Calculated properties

We ran DFT (PBEsol) on P solute at the Σ9(221)[1-10] STGB in fcc Rh (areal solute density 1/0.87 nm⁻²) (remark: the same calculation in r2SCAN missed its lab check) and found that its solute segregation energy to the lowest-energy site from a substitutional site in bulk Rh (negative if bound) is -1.65 eV.